- rhombohedral Rb2K2ZnSb2 (rubidium potassium zinc antimonide) (R-3m): r²SCAN+rVV10 EFG Vzz (Sb) 11.1 ×10²¹ V/m², asymmetry parameter of the electric field gradient at Sb 0.00, magnitude of the Sb quadrupole coupling constant 146 MHz, highest nuclear quadrupole resonance frequency of antimony 43.7 MHz